First-principles data

DFT-HSE06 gives the beryllium–sulfur complex (Be_C–S_C) in C [Fd-3m, No. 227] (in its lowest form at each charge) a relaxation volume (charge -1, Fermi level at the valence band top) of 11.0 Å³, a relaxation volume (charge -1, Fermi level at the conduction band bottom) of 10.2 Å³, a slope of the formation energy with tensile biaxial strain in the (001) plane (charge -1, Fermi level at the valence band top, minimum over orientations) of -704 meV/%, a slope of the formation energy with tensile biaxial strain in the (001) plane (charge -1, Fermi level at the valence band top, maximum over orientations) of -504 meV/%, a slope of the formation energy with tensile strain under uniaxial stress along [110] (charge -1, Fermi level at the valence band top, minimum over orientations) of -464 meV/% and a slope of the formation energy with tensile strain under uniaxial stress along [110] (charge -1, Fermi level at the valence band top, maximum over orientations) of -233 meV/%.
r2SCAN+rVV10 gives the etch step (*N)2(*NH)SiF + HF(g) + NH3(g) → (*N)2SiF2 + *NH2 + NH3(g) (HF breaking the Si-N back bond (to *NH), with NH3 as the proton's relay) on amorphous Si3N4 functionalized with NH2 (4.3/nm²) and NH (4.3/nm²) (at the Si that starts bonded to F at 1.61, N at 1.70, N at 1.78 and N at 1.82 Å, whose 1.70 Å bond breaks, 1.16 nm² cell) (remark: its edge-sharing tetrahedra may be unusually reactive; one patch of a glass that a learned potential made; one site of one small amorphous model; other bonds change too; the surface is metastable, as it has a lower form) a zero-point correction to the reaction energy (from the separated reactants to the separated products) of 0.10 eV.
r2SCAN+rVV10 predicts that the band of the rock of SiH2 bonded to Ge and Si (mixed with the rock of SiH3 bonded to Si; motion of the slab's own bonds; one mode per cell) at the reacting site after the step Si2H6(g) → Si2H5* + H* (at the two atoms of one dimer (bare Si and bare Ge)) on otherwise H-covered Si(001)-2×1 (2.4 nm² cell) (remark: not checked against measurements; the product may have lower forms; less sure, as it couples to atoms that were held) has an infrared intensity (per cell, field normal to the surface) of 2.1 km/mol.
DD-PBE0 on HSE06 geometries predicts that the scandium–vacancy complex (Sc_Al–V_N) in w-AlN (charge -2, spin 1/2, about C1 symmetry, nucleus: Al with 3 N at 1.95 to 1.97 Å, 2.81 Å from the atom with the most spin) has a quadrupole coupling eQVzz/h of ²⁷Al of -8.33 MHz and a net spin on the atom (in its Voronoi cell) of 0.125 electrons.
optB88-vdW//rev-vdW-DF2 gives the step Ni(CH2CHCH2)2* + H* → Ni(CH2CHCH2)* + CH3CHCH2* on Ni2Al3(10-11) with Al termination (remark: this method puts whole depositions too far uphill) a reaction energy (each species adsorbed separately) of -0.74 eV.
PBEsol (partly with r2SCAN force constants) + T-matrix and Boltzmann transport predicts that Ru on In's site in bixbyite In2O3 [Ia-3] (S6-symmetric In site, charge +2, 3 unpaired electrons, no free-carrier scattering, 1e20 defects/cm³) (remark: the same calculation in r2SCAN missed its lab check on dopants that give free carriers; the defect's scattering is probably a little low; leaves out scattering by the defect's spin or reorientation; the change in the bonds probably reaches beyond the atoms calculated) has a lattice thermal conductivity at 300 K (free paths limited by boundaries to 20 nm) of 3.33 W/(m K), a lattice thermal conductivity at 300 K (free paths limited by boundaries to 100 nm) of 5.53 W/(m K) and a lattice thermal conductivity at 300 K (free paths limited by boundaries to 1000 nm) of 9.36 W/(m K).
vdW-DF2 predicts that O3 over Pt(111) partly covered by a (2×2) O adlayer of one-quarter monolayer in fcc threefold hollows (coverage 0.94 per nm², reacted: split into O2 (on Pt) and O (on Pt), 1 O-O bond opened) (remark: not checked against measurements; other products may be lower) has a reactive adsorption energy from the gas (negative if exothermic) of -2.50 eV.
LAK on r2SCAN geometries gives an O atom (bonded to 4 In; 3.10 Å from the defect) at an O vacancy holding one H (charge -1; as H on metal; the missing O was bonded to 3 In and 1 Ga; nearest metals Ga at 1.6 Å, In at 1.8 Å, In at 2.3 Å, In at 2.7 Å and In at 3.4 Å) in amorphous mixed oxide of indium, gallium and zinc in the atomic proportions 3:1:1 (remark: such values missed their lab check; a learned potential made the glass; metals trap two of the electrons, and in HSE06 such forms are almost never as stable as charge +1) a quadrupole coupling C_Q of ¹⁷O of 1.88 MHz.
DFT-HSE06 gives the silicon–vacancy complex (Si_Hf–V_O) in ordered Hf0.5Zr0.5O2 [Pc, No. 7] (on the O site with 2 Hf + 1 Zr neighbours at a mean 2.11 Å, net spin 1 μB at charge -1 and 0 μB at charge -2) (remark: it has rearranged away from the named sites; such energies were too low in their lab check) a vertical photoionization energy (electron release from charge -2) of 1.83 eV.
PBEsol ΔSCF on r2SCAN+rVV10 geometries predicts that a Br atom (in Br3Ti; bonded to Ti, and to Ir of the surface; one of 2 alike) of reacted TiBr4 (split into Br3Ti (on Ir and O) and Br (on Ir)) on Ir(111)-(2×2)-O (θ = 1/4, fcc sites) (coverage 0.98 per nm²) (remark: its lab check passed, but had no case like this; other products may be lower) has a core-level Br 3d5/2 binding energy (from the Fermi level, calibrated to one measured line) of 68.29 eV.
optB86b-vdW on r2SCAN geometries gives interstitial copper (Cu_i) diffusion in Ni2Si [Pnma, No. 62] (axes b < a < c) (remark: not checked against measurements) a migration barrier (along [010]) of 0.39 eV, a migration barrier (in all three dimensions) of 0.55 eV and a solution energy at the highest saddle (against bulk Cu) of 3.92 eV.
DFT-HSE06 gives substitutional rhenium on the zinc site in ordered Mg0.5Zn0.5O [Pmc21, No. 26] (an ordered alloy) a zero phonon line (hole capture at charge +2) of 2.14 eV, a relaxation energy (hole capture at charge +2) of 1.05 eV, a mean phonon energy (hole capture at charge +2) of 74 meV, a lower bound on the Huang Rhys factor (hole capture at charge +2) of 14.1, a classical barrier to nonradiative capture (hole capture at charge +2) of 0.29 eV and an emission peak if radiative (hole capture at charge +2) of 1.09 eV.
r2SCAN on HSE06 geometries predicts that the tin–hydrogen complex (Sn_Ge–H_i) in alpha-Ge (at the measured lattice, charge 0, spin 1/2, about C3v symmetry, nucleus: Sn with 4 Ge at 2.60 to 2.84 Å, part of the defect and with the most spin) (remark: this charge is never the stable one; sensitive to the k-mesh) has a net spin on the atom (in its Voronoi cell) of 0.263 electrons.
rev-vdW-DF2//r2SCAN+rVV10 predicts that the reaction Al* + CH3CN(g) → Al(CH3CN)* at a top Al atom (originally bonded to 6 F) on 6-coordinate surface site on α-AlF3(01-12) (1.92 nm² cell) (remark: not checked against measurements; a state may be metastable) has a reaction energy of the ligand's uptake of -1.47 eV.
HSE06 on r2SCAN geometries gives an H atom (neighbours In at 1.89 Å (which has 5 O), In at 1.95 Å (5 O); nearest O at 2.60 and 2.69 Å) at an O vacancy holding one H (charge -1; as H on metal; the missing O was bonded to 2 In and 1 Ga; nearest metals In at 1.9 Å, In at 2.1 Å, Ga at 2.4 Å, Ga at 3.3 Å and Ga at 3.4 Å) in amorphous mixed oxide of indium, gallium and zinc in the atomic proportions 3:2:1 (remark: such values missed their lab check, which had only other elements; a learned potential made the glass; it may ionize in a larger cell; metals trap two of the electrons, and in HSE06 such forms are almost never as stable as charge +1) a quadrupole coupling C_Q of ²H of 0.063 MHz and a field-gradient asymmetry η of 0.15.
DFT-r2SCAN gives a palladium interstitial defect in MoSi2 [I4/mmm, No. 139] (remark: not checked against measurements; may not be converged with the cell's size) a solution energy (against bulk Pd) of 4.12 eV.